Relaxed structures from a DFT study of Cl on C's site at the C core of the basal 30° Shockley partial in SiC (P63mc)

They can include metastable forms and reference structures, such as a clean host or a free molecule. Learned potentials proposed many of the starting structures, and made any amorphous part.

The defect in the dipole's cell (C447ClSi448, charge -1), relaxed in r2SCAN:
896
Lattice="19.1785 -20.1684 -0.681 18.2296 20.1684 0.7312 0 0 12.3107" pbc="T T T"
Si 20.825 -2.2 0.128
C 15.411 -0.334 0.074
Si 11.793 0.271 0.12
C 17.26 -17.956 0.192
Si 20.824 -17.333 0.197
C 20.878 -15.439 0.25
C 20.902 -5.354 0.239
Si 19.112 -4.73 0.224
C 19.061 -2.835 0.152
C 24.436 -2.801 0.182
Si 15.496 -2.222 0.183
Si 26.212 -2.138 0.195
C 15.547 -15.434 0.285
Si 19.109 -14.809 0.26
C 19.137 -12.912 0.29
C 24.497 -12.923 0.316
Si 15.584 -12.289 0.323
Si 20.924 -12.29 0.292
C 15.593 -10.404 0.322
C 20.932 -10.397 0.302
Si 17.371 -9.773 0.3
Si 22.716 -9.764 0.324
C 17.365 -7.879 0.281
C 22.709 -7.861 0.317
Si 15.586 -7.261 0.296
Si 20.922 -7.245 0.282
C 15.568 -5.375 0.265
Si 13.788 -4.752 0.307
Si 24.477 -4.697 0.276
C 13.743 -2.86 0.257
C 13.804 -12.903 0.363
C 10.258 -10.39 0.425
C 26.287 -10.403 0.385
Si 12.038 -9.774 0.373
C 12.036 -7.892 0.353
Si 10.257 -7.281 0.416
Si 26.286 -7.214 0.392
C 10.257 -5.409 0.426
C 26.283 -5.3 0.358
Si 28.07 -9.771 0.452
C 28.068 -7.856 0.478
Si 8.483 -4.777 0.512
Si 29.895 -4.7 0.543
Si 10.23 -2.249 0.465
C 10.238 -0.474 0.45
C 31.672 -5.352 0.597
C 8.486 -2.915 0.573
C 29.938 -2.802 0.603
C 3.216 -2.843 0.668
Si 4.997 -2.205 0.656
Si 31.751 -2.192 0.69
Si 8.661 0.254 0.737
C 5.053 -0.319 0.756
C 31.875 -0.298 0.837
Si 3.313 0.316 0.781
Si 35.413 0.322 0.839
Si 30.14 0.344 0.91
C 3.405 2.206 0.877
Si 7.026 2.802 0.947
C 8.815 2.144 1.013
C 30.199 2.242 1.024
Si 33.734 2.845 0.961
C 7.08 4.699 1.004
Si 5.297 5.337 0.965
Si 7.111 7.856 1.042
Si 28.479 2.972 1.141
Si 10.691 5.294 1.129
Si 32.015 5.374 1.069
C 10.692 7.213 1.129
C 28.489 4.828 1.162
Si 26.71 5.422 1.239
C 26.708 7.299 1.231
Si 12.471 7.852 1.209
Si 28.488 7.906 1.171
C 12.466 9.754 1.217
Si 24.927 10.402 1.228
C 24.929 12.282 1.224
Si 12.472 12.921 1.249
C 25.002 2.253 1.313
C 12.501 4.684 1.262
C 23.185 4.754 1.32
Si 16.081 5.349 1.327
Si 21.407 5.374 1.341
C 16.055 7.246 1.283
C 21.386 7.266 1.308
Si 17.829 7.877 1.304
Si 23.155 7.899 1.284
C 17.819 9.765 1.293
C 23.15 9.777 1.266
Si 14.248 10.389 1.262
Si 19.597 10.4 1.293
C 14.253 12.29 1.283
C 19.603 12.292 1.301
Si 17.827 12.916 1.309
Si 23.158 12.913 1.271
C 17.85 14.804 1.341
C 23.173 14.793 1.303
Si 16.079 15.438 1.34
Si 21.409 15.436 1.339
Si 25.079 0.353 1.435
C 14.358 2.188 1.421
C 19.716 2.216 1.424
Si 12.528 2.78 1.355
Si 17.927 2.837 1.423
Si 23.228 2.866 1.369
C 17.871 4.726 1.356
C 16.127 17.333 1.401
Si 17.918 17.966 1.419
C 23.35 -0.297 1.523
Si 19.818 0.32 1.528
C 17.989 19.86 1.499
C 18.072 -0.323 1.566
Si 14.492 0.292 1.603
C 19.916 -17.957 1.722
Si 18.158 -17.328 1.74
C 16.403 -2.849 1.721
C 21.738 -2.823 1.69
Si 18.159 -2.211 1.677
Si 23.507 -2.182 1.686
C 12.758 -0.36 1.692
C 18.208 -15.438 1.794
Si 16.443 -14.806 1.823
Si 21.787 -14.815 1.799
C 21.815 -12.913 1.829
Si 18.251 -12.291 1.834
C 18.26 -10.402 1.838
Si 20.041 -9.769 1.837
C 14.702 -7.887 1.843
C 20.034 -7.872 1.823
Si 18.252 -7.255 1.813
C 18.232 -5.366 1.775
C 23.586 -5.335 1.817
Si 16.449 -4.741 1.786
Si 21.788 -4.719 1.772
C 27.208 -2.722 1.815
Si 12.847 -2.235 1.809
C 16.468 -12.912 1.853
Si 12.924 -12.276 1.912
Si 23.606 -12.296 1.852
C 12.929 -10.399 1.903
C 23.609 -10.395 1.87
Si 14.706 -9.775 1.864
Si 25.394 -9.762 1.914
C 25.389 -7.848 1.92
Si 12.923 -7.273 1.88
Si 23.601 -7.232 1.86
C 12.913 -5.396 1.862
Si 27.193 -4.656 1.903
Si 9.365 -9.774 1.973
C 9.363 -7.899 1.958
Si 7.588 -7.274 2.024
Si 28.966 -7.226 2.034
Si 11.135 -4.775 1.958
C 11.111 -2.899 1.985
C 7.595 -5.405 2.051
C 28.976 -5.319 2.051
Si 5.835 -4.744 2.11
Si 7.643 -2.239 2.141
Si 29.052 -2.16 2.143
Si 32.58 -4.723 2.16
C 5.862 -2.856 2.174
C 32.628 -2.826 2.228
Si 2.344 -2.204 2.219
Si 34.427 -2.201 2.267
C 7.732 -0.352 2.268
C 2.404 -0.312 2.3
Si 0.656 0.32 2.319
Si 5.979 0.296 2.304
Si 27.637 0.551 2.346
C 34.511 -0.306 2.366
Si 32.757 0.329 2.402
Si 4.331 2.824 2.431
C 29.273 -0.294 2.454
C 6.103 2.184 2.455
C 32.838 2.219 2.495
C 4.384 4.719 2.491
Si 9.768 2.725 2.62
Si 31.089 2.861 2.565
C 9.791 4.649 2.637
C 31.121 4.75 2.613
Si 7.997 5.309 2.562
C 8.008 7.225 2.588
C 27.62 2.37 2.704
Si 29.369 5.419 2.693
C 29.376 7.296 2.702
Si 9.792 7.846 2.656
C 9.788 9.755 2.682
Si 11.569 10.391 2.746
Si 25.854 2.919 2.823
C 25.828 4.792 2.796
Si 13.396 5.327 2.799
Si 24.056 5.398 2.843
C 13.378 7.231 2.762
C 18.724 7.256 2.849
C 24.044 7.283 2.82
Si 15.155 7.865 2.811
Si 20.495 7.886 2.845
Si 25.818 7.905 2.776
C 15.145 9.759 2.807
C 20.487 9.771 2.83
C 25.816 9.778 2.758
Si 16.925 10.394 2.829
Si 22.262 10.405 2.81
C 11.57 12.3 2.773
C 16.931 12.291 2.843
C 22.267 12.291 2.812
Si 15.152 12.915 2.831
Si 20.495 12.917 2.84
C 11.608 2.129 2.888
C 22.364 2.23 2.927
Si 15.25 2.824 2.944
Si 20.586 2.849 2.948
C 15.198 4.714 2.866
C 20.532 4.737 2.891
Si 18.75 5.362 2.887
C 15.176 14.807 2.863
C 20.515 14.802 2.872
Si 18.747 15.438 2.889
C 18.789 17.33 2.947
C 26.058 -0.247 2.989
Si 22.456 0.335 3.042
C 17.054 2.207 2.972
C 15.445 -0.337 3.13
C 20.713 -0.312 3.086
Si 17.176 0.311 3.087
C 19.062 -2.836 3.23
Si 20.824 -2.2 3.207
Si 11.782 0.236 3.237
C 17.257 -17.956 3.268
Si 20.824 -17.332 3.273
C 20.879 -15.44 3.328
Si 19.109 -14.81 3.338
C 15.576 -5.382 3.341
C 20.903 -5.355 3.317
Si 19.113 -4.731 3.302
C 13.77 -2.878 3.327
C 24.452 -2.788 3.259
Si 15.511 -2.224 3.252
Si 26.239 -2.118 3.279
C 15.547 -15.434 3.362
C 13.804 -12.904 3.44
C 19.137 -12.913 3.368
C 24.498 -12.923 3.394
Si 15.585 -12.29 3.4
Si 20.925 -12.291 3.369
C 15.594 -10.406 3.398
C 20.932 -10.398 3.379
Si 12.038 -9.778 3.449
Si 17.372 -9.774 3.377
Si 22.716 -9.765 3.402
C 12.036 -7.899 3.429
C 17.368 -7.882 3.358
C 22.708 -7.863 3.395
Si 15.59 -7.266 3.372
Si 20.923 -7.246 3.36
C 26.285 -5.3 3.434
Si 13.797 -4.764 3.377
Si 24.483 -4.691 3.354
C 10.257 -10.392 3.503
C 26.288 -10.402 3.463
Si 28.071 -9.771 3.53
Si 10.253 -7.294 3.485
Si 26.287 -7.214 3.469
C 10.249 -5.432 3.494
C 28.068 -7.856 3.555
Si 8.478 -4.789 3.586
Si 29.894 -4.701 3.626
Si 10.238 -2.323 3.589
C 31.672 -5.352 3.675
C 8.476 -2.919 3.654
C 3.21 -2.845 3.744
C 29.934 -2.804 3.693
Si 4.987 -2.214 3.729
Si 31.746 -2.188 3.775
C 5.046 -0.324 3.816
Si 3.305 0.315 3.847
C 31.855 -0.294 3.933
Si 8.573 0.257 3.861
Si 35.413 0.322 3.916
Si 30.1 0.352 4.005
C 3.41 2.205 3.951
Si 7.025 2.796 4.023
Si 33.733 2.846 4.038
Si 5.295 5.34 4.046
C 10.216 -0.512 4.148
C 8.809 2.136 4.098
C 30.202 2.24 4.109
C 7.079 4.695 4.08
Si 32.015 5.374 4.146
Si 7.111 7.858 4.12
Si 28.474 2.929 4.228
C 28.485 4.804 4.244
Si 10.698 5.292 4.2
C 10.693 7.211 4.205
Si 28.487 7.906 4.249
C 12.507 4.685 4.328
Si 26.712 5.416 4.317
C 26.709 7.295 4.308
Si 12.473 7.851 4.284
C 12.466 9.753 4.294
C 23.15 9.776 4.343
Si 14.248 10.389 4.34
Si 24.926 10.4 4.305
C 24.928 12.28 4.301
Si 12.472 12.921 4.326
Si 23.157 12.912 4.347
C 25.002 2.262 4.388
Si 12.539 2.788 4.41
Si 23.229 2.867 4.444
C 17.872 4.727 4.434
C 23.184 4.754 4.398
Si 16.082 5.35 4.402
Si 21.407 5.374 4.418
C 16.056 7.246 4.361
C 21.385 7.265 4.386
Si 17.829 7.877 4.381
Si 23.154 7.898 4.361
C 17.819 9.765 4.37
Si 19.597 10.4 4.37
C 14.253 12.29 4.36
C 19.603 12.292 4.378
Si 17.827 12.916 4.387
C 17.85 14.804 4.419
C 23.171 14.792 4.377
Si 16.079 15.438 4.417
Si 21.407 15.434 4.415
Si 25.118 0.37 4.496
C 14.37 2.189 4.487
C 19.718 2.216 4.503
Si 17.93 2.837 4.499
C 16.127 17.332 4.478
Si 17.917 17.965 4.496
C 18.075 -0.322 4.645
C 23.37 -0.289 4.584
Si 14.55 0.294 4.638
Si 19.819 0.321 4.608
C 17.987 19.859 4.576
C 12.857 -0.373 4.714
C 19.913 -17.958 4.795
Si 18.156 -17.329 4.815
Si 21.79 -4.718 4.849
C 16.407 -2.85 4.799
C 21.741 -2.82 4.766
Si 18.162 -2.211 4.756
Si 23.511 -2.174 4.759
C 18.207 -15.438 4.871
Si 16.442 -14.806 4.901
Si 21.785 -14.813 4.878
C 16.467 -12.912 4.931
C 21.814 -12.912 4.908
Si 18.25 -12.291 4.911
Si 23.606 -12.297 4.931
C 18.26 -10.402 4.916
C 23.61 -10.396 4.948
Si 14.71 -9.781 4.942
Si 20.041 -9.769 4.915
C 14.711 -7.898 4.92
C 20.034 -7.872 4.9
Si 18.253 -7.256 4.891
Si 23.601 -7.232 4.936
C 12.936 -5.428 4.936
C 18.234 -5.367 4.853
C 23.587 -5.335 4.892
Si 16.451 -4.743 4.862
C 27.199 -2.732 4.896
Si 12.884 -2.265 4.862
Si 12.924 -12.276 4.989
C 12.93 -10.4 4.981
Si 25.395 -9.763 4.993
C 9.362 -7.902 5.037
C 25.39 -7.848 4.998
Si 12.935 -7.293 4.955
Si 11.16 -4.845 5.008
Si 27.19 -4.659 4.981
C 11.177 -3.018 5.015
Si 9.364 -9.776 5.051
Si 7.587 -7.278 5.101
Si 28.966 -7.228 5.112
C 7.589 -5.408 5.127
C 28.974 -5.323 5.13
Si 5.826 -4.752 5.186
Si 32.582 -4.725 5.237
Si 7.601 -2.248 5.207
Si 29.023 -2.149 5.222
C 5.839 -2.869 5.251
C 32.633 -2.829 5.304
Si 2.343 -2.205 5.298
Si 34.43 -2.201 5.344
C 7.605 -0.362 5.323
C 2.407 -0.313 5.374
C 34.519 -0.307 5.442
Si 0.656 0.32 5.396
Si 5.911 0.301 5.386
C 29.16 -0.263 5.515
Si 32.769 0.33 5.471
C 6.09 2.185 5.52
Si 4.322 2.829 5.515
C 32.842 2.221 5.573
Si 31.093 2.863 5.64
C 4.381 4.721 5.569
Si 8.002 5.309 5.641
Si 9.792 2.733 5.694
C 9.799 4.649 5.709
C 31.123 4.752 5.69
C 8.01 7.224 5.664
Si 9.793 7.846 5.733
C 27.591 2.373 5.777
Si 29.37 5.421 5.762
C 13.378 7.23 5.838
C 29.376 7.297 5.777
C 9.788 9.755 5.759
C 25.815 9.776 5.835
Si 11.569 10.39 5.824
C 10.251 -0.521 5.924
C 11.65 2.154 5.95
Si 25.839 2.93 5.898
C 15.198 4.714 5.943
C 25.822 4.798 5.876
Si 13.398 5.328 5.873
Si 24.052 5.401 5.921
C 18.724 7.256 5.927
C 24.042 7.284 5.898
Si 15.155 7.865 5.888
Si 20.495 7.886 5.923
Si 25.817 7.904 5.853
C 15.145 9.758 5.885
C 20.487 9.771 5.908
Si 16.926 10.394 5.907
Si 22.262 10.404 5.887
C 11.57 12.299 5.851
C 16.932 12.29 5.921
C 22.267 12.291 5.89
Si 15.152 12.914 5.909
Si 20.494 12.917 5.918
C 15.177 14.806 5.941
C 20.514 14.801 5.95
C 25.951 -0.285 6.045
C 17.055 2.206 6.048
C 22.367 2.23 6.005
Si 15.255 2.825 6.014
Si 20.587 2.848 6.027
C 20.533 4.736 5.969
Si 18.75 5.362 5.965
Si 18.747 15.438 5.967
C 18.788 17.33 6.026
Si 22.467 0.336 6.112
Si 27.591 0.555 6.141
C 15.445 -0.338 6.203
C 20.72 -0.311 6.164
Si 11.887 0.268 6.154
Si 17.18 0.311 6.166
C 17.259 -17.956 6.348
Si 20.815 -17.333 6.348
C 19.063 -2.835 6.309
C 24.436 -2.8 6.338
Si 15.516 -2.226 6.329
Si 20.827 -2.2 6.285
C 15.546 -15.434 6.441
C 20.876 -15.439 6.406
Si 19.107 -14.809 6.415
C 19.136 -12.912 6.446
Si 20.923 -12.289 6.447
C 17.368 -7.882 6.436
Si 15.591 -7.267 6.449
Si 20.923 -7.246 6.437
C 15.577 -5.382 6.419
C 20.903 -5.354 6.395
Si 13.8 -4.768 6.45
Si 19.114 -4.73 6.38
Si 24.477 -4.697 6.432
C 13.769 -2.876 6.407
Si 26.211 -2.138 6.351
C 13.803 -12.904 6.519
C 24.5 -12.926 6.471
Si 15.584 -12.29 6.479
C 15.594 -10.406 6.478
C 20.932 -10.396 6.457
C 26.288 -10.405 6.541
Si 12.039 -9.779 6.528
Si 17.372 -9.775 6.455
Si 22.716 -9.764 6.479
C 12.037 -7.9 6.507
C 22.709 -7.861 6.472
Si 26.286 -7.214 6.548
C 26.283 -5.3 6.513
Si 10.254 -2.33 6.476
C 10.257 -10.392 6.582
Si 28.071 -9.772 6.608
C 28.068 -7.857 6.633
Si 10.253 -7.3 6.564
C 10.25 -5.436 6.562
Si 8.48 -4.789 6.651
Si 29.895 -4.7 6.699
C 8.49 -2.913 6.7
C 31.672 -5.352 6.752
C 3.208 -2.846 6.824
C 29.939 -2.802 6.758
Si 4.983 -2.208 6.811
Si 31.752 -2.193 6.845
Si 8.639 0.243 6.773
C 5.032 -0.323 6.908
Si 3.298 0.316 6.933
C 31.876 -0.298 6.993
Si 35.412 0.322 6.995
C 3.392 2.205 7.022
Si 30.141 0.344 7.065
Si 7.021 2.797 7.086
Si 33.733 2.845 7.117
Si 5.299 5.333 7.126
C 8.841 2.111 7.161
C 30.199 2.242 7.18
C 7.091 4.693 7.152
Si 32.014 5.374 7.224
Si 7.113 7.854 7.2
Si 28.48 2.972 7.296
C 28.489 4.828 7.318
Si 10.696 5.293 7.281
C 10.693 7.21 7.282
Si 28.487 7.904 7.327
C 12.509 4.692 7.408
Si 26.71 5.421 7.395
C 16.055 7.246 7.439
C 26.708 7.298 7.387
Si 12.472 7.85 7.362
Si 23.154 7.898 7.439
C 12.466 9.752 7.372
C 17.819 9.765 7.448
C 23.15 9.776 7.421
Si 14.248 10.388 7.417
Si 19.597 10.4 7.448
Si 24.926 10.399 7.383
C 14.253 12.29 7.438
C 24.928 12.279 7.379
Si 12.472 12.921 7.404
Si 23.156 12.91 7.426
C 25.002 2.253 7.47
Si 12.555 2.805 7.48
Si 23.228 2.866 7.525
C 17.87 4.726 7.512
C 23.185 4.754 7.476
Si 16.08 5.349 7.481
Si 21.407 5.374 7.497
C 21.385 7.265 7.464
Si 17.829 7.876 7.459
C 19.603 12.292 7.456
Si 17.827 12.916 7.465
C 17.85 14.804 7.497
C 23.17 14.79 7.457
Si 16.079 15.438 7.495
Si 21.405 15.433 7.494
Si 25.079 0.353 7.591
C 14.373 2.19 7.56
C 19.716 2.216 7.58
Si 17.927 2.837 7.578
C 16.126 17.333 7.557
Si 17.916 17.965 7.575
C 18.07 -0.321 7.726
C 23.35 -0.297 7.68
Si 14.542 0.298 7.699
Si 19.818 0.321 7.687
C 17.988 19.859 7.655
C 21.737 -2.823 7.847
Si 18.161 -2.21 7.836
Si 23.507 -2.182 7.842
C 12.791 -0.365 7.752
C 19.916 -17.957 7.877
Si 18.159 -17.328 7.895
C 18.207 -15.437 7.949
C 18.232 -5.366 7.932
Si 16.449 -4.741 7.942
Si 21.788 -4.719 7.928
C 16.404 -2.847 7.88
Si 12.873 -2.257 7.932
Si 16.442 -14.806 7.979
Si 21.783 -14.807 7.957
C 16.468 -12.912 8.01
C 21.811 -12.908 7.984
Si 18.251 -12.291 7.99
Si 23.605 -12.297 8.008
C 18.26 -10.401 7.994
C 23.61 -10.395 8.024
Si 14.707 -9.777 8.02
Si 20.041 -9.768 7.993
C 14.705 -7.889 7.998
C 20.034 -7.871 7.978
Si 12.927 -7.281 8.032
Si 18.253 -7.254 7.969
Si 23.601 -7.232 8.016
C 12.921 -5.402 8.011
C 23.586 -5.335 7.973
C 11.123 -2.916 8.049
C 27.208 -2.722 7.97
Si 12.924 -12.276 8.068
C 12.929 -10.398 8.061
Si 9.365 -9.773 8.131
Si 25.395 -9.763 8.07
C 9.364 -7.895 8.118
C 25.389 -7.848 8.075
Si 11.148 -4.814 8.059
Si 27.193 -4.656 8.058
Si 7.587 -7.278 8.177
Si 28.966 -7.226 8.19
C 7.593 -5.404 8.199
C 28.976 -5.319 8.206
Si 5.828 -4.746 8.262
Si 32.58 -4.723 8.316
C 5.861 -2.861 8.323
Si 7.633 -2.243 8.264
Si 29.052 -2.16 8.299
C 7.722 -0.367 8.333
C 32.629 -2.826 8.383
Si 2.343 -2.205 8.377
Si 34.428 -2.201 8.423
C 2.403 -0.313 8.456
C 34.512 -0.306 8.523
Si 0.657 0.321 8.475
Si 5.969 0.336 8.461
Si 27.637 0.551 8.502
C 6.058 2.231 8.548
C 29.273 -0.294 8.61
Si 32.758 0.329 8.558
Si 4.313 2.845 8.566
C 4.374 4.733 8.648
C 32.839 2.219 8.651
Si 31.089 2.861 8.721
Si 7.995 5.295 8.727
C 8.009 7.217 8.744
Si 9.789 2.725 8.788
C 9.802 4.641 8.787
C 31.122 4.75 8.769
Si 29.369 5.419 8.849
Si 9.791 7.844 8.812
C 9.788 9.753 8.836
C 27.62 2.37 8.86
C 13.377 7.231 8.917
C 29.376 7.296 8.858
Si 25.818 7.905 8.932
C 25.816 9.779 8.914
Si 11.569 10.389 8.902
C 11.57 12.299 8.928
C 11.677 2.158 9.032
Si 25.854 2.919 8.979
C 15.195 4.713 9.022
C 20.531 4.737 9.047
C 25.828 4.792 8.952
Si 13.397 5.33 8.957
Si 18.748 5.361 9.044
Si 24.056 5.398 8.999
C 18.723 7.255 9.005
C 24.044 7.283 8.976
Si 15.154 7.865 8.966
Si 20.494 7.886 9.001
C 15.145 9.758 8.963
C 20.487 9.771 8.985
Si 16.925 10.394 8.985
Si 22.262 10.404 8.965
C 16.931 12.29 8.999
C 22.267 12.291 8.968
Si 15.152 12.914 8.987
Si 20.494 12.916 8.996
C 15.176 14.807 9.019
C 20.514 14.8 9.028
Si 18.747 15.437 9.046
C 26.058 -0.247 9.144
C 17.049 2.206 9.128
C 22.362 2.23 9.083
Si 15.25 2.825 9.101
Si 20.583 2.849 9.105
C 18.789 17.329 9.104
C 20.709 -0.312 9.244
Si 17.163 0.311 9.244
Si 22.454 0.335 9.199
C 15.412 -0.331 9.286
Si 12.136 0.366 9.285
C 17.26 -17.956 9.425
Si 20.826 -17.331 9.428
C 19.059 -2.835 9.389
C 24.453 -2.788 9.415
Si 15.503 -2.221 9.408
Si 20.823 -2.2 9.365
Si 26.24 -2.118 9.435
C 15.547 -15.434 9.518
C 20.876 -15.438 9.483
Si 19.108 -14.81 9.493
C 19.136 -12.912 9.524
C 24.497 -12.921 9.549
Si 20.923 -12.289 9.525
C 20.931 -10.396 9.535
Si 17.371 -9.773 9.533
C 17.366 -7.879 9.514
C 22.708 -7.862 9.55
Si 15.587 -7.262 9.528
Si 20.922 -7.246 9.516
C 15.569 -5.376 9.497
C 20.901 -5.354 9.474
Si 13.79 -4.759 9.534
Si 19.111 -4.73 9.459
Si 24.483 -4.691 9.509
C 13.749 -2.864 9.481
Cl 10.212 -0.445 9.461
C 13.805 -12.903 9.596
Si 15.585 -12.289 9.556
C 15.594 -10.404 9.555
C 26.288 -10.403 9.618
Si 12.038 -9.773 9.606
Si 22.716 -9.765 9.557
C 12.036 -7.889 9.585
Si 10.256 -7.28 9.642
Si 26.287 -7.214 9.624
C 10.256 -5.392 9.644
C 26.285 -5.3 9.589
C 10.258 -10.388 9.66
Si 28.071 -9.771 9.685
C 28.068 -7.856 9.71
Si 8.457 -4.801 9.738
Si 10.255 -2.601 9.652
C 31.672 -5.352 9.831
Si 29.894 -4.702 9.781
C 8.471 -2.912 9.792
C 29.935 -2.804 9.848
C 3.214 -2.848 9.899
Si 4.993 -2.211 9.886
Si 31.746 -2.188 9.93
C 5.046 -0.33 9.968
Si 3.311 0.318 10
Si 8.002 0.521 10.011
C 31.856 -0.294 10.089
Si 35.416 0.322 10.073
C 3.413 2.211 10.102
Si 30.1 0.352 10.16
Si 6.993 2.733 10.164
Si 33.734 2.846 10.194
C 7.072 4.683 10.235
Si 5.297 5.338 10.2
C 8.857 2.177 10.27
C 30.202 2.24 10.264
Si 32.016 5.374 10.301
Si 7.111 7.855 10.276
Si 28.474 2.929 10.383
C 28.485 4.804 10.399
Si 10.691 5.29 10.364
C 10.691 7.21 10.36
Si 12.471 7.85 10.441
Si 28.487 7.908 10.405
C 25.001 2.262 10.543
C 12.506 4.697 10.491
Si 26.712 5.417 10.473
C 16.054 7.245 10.517
C 21.386 7.266 10.542
C 26.71 7.296 10.464
Si 17.828 7.876 10.537
Si 23.155 7.899 10.516
C 12.465 9.752 10.45
C 17.819 9.765 10.526
C 23.15 9.778 10.499
Si 14.248 10.388 10.495
Si 19.596 10.4 10.526
Si 24.927 10.402 10.461
C 14.253 12.29 10.516
C 19.603 12.292 10.534
C 24.93 12.283 10.457
Si 12.472 12.921 10.482
Si 17.827 12.916 10.543
Si 23.158 12.913 10.503
C 23.173 14.793 10.534
C 14.365 2.192 10.649
Si 12.543 2.814 10.605
Si 23.229 2.867 10.6
C 17.869 4.725 10.59
C 23.184 4.755 10.553
Si 16.078 5.348 10.561
Si 21.407 5.375 10.573
C 17.85 14.804 10.575
Si 16.08 15.438 10.573
Si 21.407 15.433 10.571
C 16.128 17.332 10.634
C 23.37 -0.289 10.739
Si 25.118 0.37 10.651
C 19.712 2.215 10.659
Si 17.923 2.836 10.658
Si 17.918 17.965 10.653
C 17.991 19.859 10.733
C 18.057 -0.321 10.805
Si 14.53 0.298 10.832
Si 19.809 0.32 10.765
C 21.741 -2.821 10.921
Si 18.153 -2.21 10.914
Si 23.512 -2.175 10.914
C 12.789 -0.347 10.893
C 19.92 -17.958 10.954
Si 18.161 -17.329 10.972
C 18.208 -15.438 11.027
Si 21.785 -14.81 11.03
Si 18.25 -7.253 11.047
C 18.228 -5.364 11.009
C 23.587 -5.335 11.047
Si 16.444 -4.738 11.021
Si 21.79 -4.717 11.004
C 16.393 -2.844 10.958
Si 12.864 -2.241 11.024
Si 16.443 -14.806 11.057
C 16.468 -12.912 11.087
C 21.813 -12.91 11.062
Si 12.924 -12.274 11.145
Si 18.251 -12.29 11.067
Si 23.605 -12.295 11.085
C 12.929 -10.396 11.137
C 18.26 -10.401 11.072
C 23.61 -10.395 11.103
Si 14.707 -9.775 11.098
Si 20.04 -9.768 11.071
Si 25.395 -9.762 11.147
C 14.704 -7.888 11.076
C 20.032 -7.871 11.056
Si 12.928 -7.278 11.114
Si 23.601 -7.232 11.091
C 12.922 -5.403 11.095
Si 27.191 -4.66 11.136
C 27.199 -2.732 11.051
Si 9.367 -9.767 11.207
C 9.368 -7.886 11.194
C 25.39 -7.847 11.153
Si 11.152 -4.809 11.194
C 11.137 -2.932 11.195
Si 7.588 -7.274 11.259
Si 28.966 -7.228 11.267
C 7.594 -5.402 11.288
C 28.974 -5.323 11.285
Si 5.829 -4.744 11.344
Si 32.582 -4.725 11.392
C 5.858 -2.863 11.403
Si 7.63 -2.235 11.393
Si 29.023 -2.149 11.378
C 32.634 -2.829 11.459
Si 2.35 -2.204 11.453
Si 34.43 -2.201 11.499
C 2.417 -0.31 11.533
Si 5.946 0.323 11.52
C 7.649 -0.387 11.563
C 34.52 -0.307 11.597
Si 0.664 0.321 11.554
Si 32.77 0.33 11.627
C 29.16 -0.263 11.67
C 6.075 2.208 11.715
C 32.843 2.221 11.728
Si 4.324 2.838 11.674
C 4.378 4.728 11.723
Si 31.094 2.863 11.795
C 31.123 4.752 11.846
Si 7.993 5.301 11.792
C 8.006 7.223 11.821
C 27.591 2.373 11.932
Si 9.793 2.736 11.863
C 9.793 4.659 11.874
Si 29.371 5.422 11.918
C 29.377 7.298 11.932
Si 9.79 7.843 11.89
C 9.788 9.754 11.914
C 25.823 4.799 12.031
Si 13.393 5.328 12.042
C 13.376 7.231 11.997
Si 15.154 7.865 12.045
Si 25.819 7.907 12.008
C 15.145 9.758 12.04
C 25.818 9.781 11.991
Si 11.568 10.39 11.98
Si 22.263 10.405 12.043
C 11.57 12.299 12.006
C 22.268 12.292 12.046
C 11.638 2.161 12.12
Si 25.839 2.93 12.053
C 15.194 4.713 12.102
C 20.533 4.737 12.124
Si 18.749 5.362 12.121
Si 24.053 5.402 12.076
C 18.724 7.256 12.082
C 24.043 7.286 12.053
Si 20.495 7.886 12.078
C 20.487 9.771 12.063
Si 16.925 10.394 12.062
C 16.931 12.29 12.076
Si 15.152 12.914 12.064
Si 20.495 12.917 12.074
C 15.177 14.806 12.096
C 20.516 14.801 12.106
Si 18.749 15.438 12.123
C 25.951 -0.285 12.2
C 17.046 2.206 12.209
C 22.366 2.23 12.16
Si 15.244 2.823 12.189
Si 20.585 2.848 12.182
C 18.792 17.331 12.181
C 20.718 -0.312 12.316
Si 17.158 0.311 12.331
Si 22.466 0.336 12.266
Si 27.591 0.555 12.296
